Calculated properties

| Compound | Theory | Remark | Result |
|---|---|---|---|
| HfSeS/PtSTe heterobilayer | r2SCAN+rVV10 with HSE06 band edges | this method failed a lab check: barrier for holes | valence band offset of PtSTe with respect to HfSeS 1.04 eV |
| ML SnS2 contacted by Pd(111) | r2SCAN+rVV10 with HSE06 band edges | this method failed a lab check: a barrier's change between two contacts, against spectra | φBn 0.395 eV; φBp 2.07 eV |
| GaN with an a-SiO0.8N0.8 overlayer | dielectric-dependent PBE0 | a learned potential made the glass | calculated band gap of the dielectric 6.43 eV |
| film of hexagonal NbN(10-10) on XeF2(101) | r2SCAN+rVV10 | this method failed a lab check: work of separation | separation work 0.409 J/m^2 |
| P63/mmc SrIn2P2(0001) on Fm-3m MgO(100) | r2SCAN+rVV10 | - | separation work 0.559 J/m^2; shortest distance across the interface 2.29 Å; interface dipole Δ 1.50 eV |
| Al0.5625In0.4375As/InP (substrate: InP(001)) | HSE06 with spin–orbit coupling | - | conduction band offset of InP with respect to Al0.5625In0.4375As -0.310 eV; valence band offset of Al0.5625In0.4375As with respect to InP 0.166 eV; calculated Eg(In0.4375Al0.5625As) 1.53 eV; calculated Eg(InP) 1.38 eV |
| film of RbCl(100) on rhombohedral GeTe(11-20) | r2SCAN+rVV10 | - | separation work 0.202 J/m^2; shortest distance across the interface 3.01 Å; interface dipole Δ -0.684 eV |
| CdCl2 on In2Se3-up | r2SCAN+rVV10 with HSE06 band edges | this method failed a lab check: barrier for holes | valence band offset of In2Se3-up with respect to CdCl2 2.04 eV |